DFT results

amorphous InGaZnO4 of low density (5.53 g/cm³), O atom (bonded to 1 In, 1 Ga and 1 Zn; 2.66 Å from the defect) at an O vacancy holding one H (charge -1; as H on metal; the missing O was bonded to 2 In, 1 Ga and 1 Zn; nearest metals Zn at 1.9 Å, Ga at 2.0 Å, In at 2.6 Å, In at 2.8 Å and Ga at 3.2 Å) by r²SCAN (remark: not checked against measurements; a learned potential made the glass; metals trap two of the electrons, and in HSE06 such forms are almost never as stable as charge +1; without the cell's charged background, about 0.2 eV higher per unit of positive charge; with the core hole its sign may differ) -> initial-state O 1s binding-energy shift (relative to its element's mean in the defect-free film) 0.07 eV, initial-state O 1s binding-energy shift (relative to the same atom without the defect) 0.22 eV